First-principles data

compound	space group	functional	transverse acoustic velocity v<sub>T</sub> in polycrystalline form [km/s]	Debye temperature derived from elastic moduli [K]
La-Y-Hf compound LaY<sub>3</sub>Hf<sub>3</sub>	Amm2	PET-OMAD-S (machine-learned potential)	1.553	173.0
ordered Ta<sub>1.5</sub>Nb<sub>1.5</sub>Mo	R-3m	PET-OMat-S (machine-learned potential)	1.685	219.1